## a shorted capacitor of tetragonal (P4mm) BaTiO3 (001) between SrO-ended SrRuO3(001) electrodes, 17 cation planes thick, ending in TiO2, cubic perovskite SrRuO3 strained to fit the film, abrupt single-domain model, with Hf in place of all the outermost cations at its top interface
RPBE on r²SCAN+rVV10 geometries results
remark: not checked against measurements
energy difference between the polarities (polarized up minus down): 0.04 J/m²

## a shorted capacitor of tetragonal (P4mm) PbTiO3 (001) between Pt(001) electrodes, 17 cation planes thick, ending in PbO, fcc Pt strained to fit the film, single domain, with Ba in place of all the outermost cations at its top interface
r²SCAN+rVV10 results
remark: not checked against measurements; an interface reacted
energy difference between the polarities (polarized up minus down): 0.04 J/m²